Computed values

Task: estimate the HSE result for Cl on O's site next to Mg on Zr's site in monoclinic ZrO2 [P21/c] (charge 0, spin 1/2, on the O site with 3 Zr at a mean 2.09 Å, about C1 symmetry) (remark: this charge is never the stable one).
Answer: integrated spin density summed over all Cl sites 0.10 electrons, integrated spin density summed over all Mg sites 0.00 electrons, integrated spin density summed over all O sites 0.92 electrons and integrated spin density summed over all Zr sites -0.02 electrons